Task: estimate the r²SCAN result for a Zn atom (neighbours O at 1.88, 1.90 and 1.92 Å; nearest metal Ga at 2.80 Å; 2.3 Å from the defect) at an O vacancy (charge +1; the missing O was bonded to 1 In and 3 Zn; nearest metals In at 1.6 Å, Zn at 1.9 Å, Zn at 2.3 Å, Zn at 2.4 Å and Ga at 3.6 Å) in a-InGaZnO4 (cooling rate 270 K/ps) (remark: not checked against measurements; a learned potential made the glass; the isotropic part lacks core polarization; this form is never the stable one in HSE06).
Answer: isotropic ⁶⁷Zn hyperfine coupling -10.3 MHz, principal ⁶⁷Zn hyperfine value (smallest in size) -7.5 MHz, principal ⁶⁷Zn hyperfine value (middle in size) -10.7 MHz and principal ⁶⁷Zn hyperfine value (largest in size) -12.7 MHz

Task: estimate the r²SCAN result for a Zn atom (neighbours O at 1.97, 2.03, 2.07, 2.13 and 2.14 Å; nearest metal Ga at 2.79 Å; 3.32 Å from the defect) at interstitial H (charge 0; as H on metal; nearest metals Zn at 1.8 Å, Zn at 2.4 Å, Ga at 2.7 Å, Ga at 2.8 Å and In at 3.3 Å) in amorphous In-Ga-Zn oxide (In:Ga:Zn = 1:3:6) (remark: a learned potential made the glass; the structure isn't a minimum in HSE06; the isotropic part lacks core polarization; this form is never the stable one in HSE06).
Answer: isotropic ⁶⁷Zn hyperfine coupling -3.3 MHz, principal ⁶⁷Zn hyperfine value (smallest in size) -3.0 MHz, principal ⁶⁷Zn hyperfine value (middle in size) -3.2 MHz and principal ⁶⁷Zn hyperfine value (largest in size) -3.5 MHz